Calculations on O4Rb2SrTh (space group P2/m) with DFT (r2SCAN) yield a Th quadrupolar coupling magnitude of 3979 MHz and a Th NQR frequency ν_NQR (highest line) of 1190 MHz.
Calculations on AgCl6Na2Sb (space group R3) with r2SCAN+rVV10 yield a mean Bader effective charge Q_B of Na of 0.88 e, a mean Bader effective charge Q_B of Ag of 0.65 e, a mean Bader effective charge Q_B of Sb of 1.68 e and a mean Bader effective charge Q_B of Cl of -0.68 e.
With r2SCAN shifted to the HSE06 gap, we obtain for K2InCl5·H2O (space group Pnma) a refractive index for 589 nm light polarised parallel to the a-axis of 1.65, a n_b(589 nm) of 1.68 and a refractive index n in the crystallographic c direction at λ = 589 nm of 1.66.
Calculations on C4Ca3Rh (space group C2/m) with DFT (r2SCAN) yield a mean Bader effective charge Q_B of Ca of 1.43 e, a mean Bader effective charge Q_B of Rh of -0.67 e and a mean Bader effective charge Q_B of C of -0.90 e.
Calculations on MgN4Ta2 (space group Cmcm) with DFT (r2SCAN) yield a bulk/shear modulus ratio of 2.34, a longitudinal wave velocity of 6.02 km s⁻¹, a shear wave velocity of 3.14 km s⁻¹, an average sound velocity of 3.52 km s⁻¹, a characteristic Debye temperature Θ of 469 K and a minimum lattice thermal conductivity of 1.4 W m⁻¹ K⁻¹.
Calculations on C2H8ClNS (space group P2_1/c) with hybrid DFT (HSE06) yield a calculated bandgap energy of 5.99 eV.
With DFT (r2SCAN), we obtain for Na2S6Si2Zn (space group Cc) an average Bader volume of Na of 10.4 Å³, an average Bader volume of Zn of 13.0 Å³, an average Bader volume of Si of 5.7 Å³ and an average Bader volume of S of 33.4 Å³.
Calculations on scheelite O4RbRu with DFT (r2SCAN) yield a distance between the nearest ruthenium and oxygen atoms of 1.72 Å and a distance between the nearest rubidium and oxygen atoms of 2.93 Å.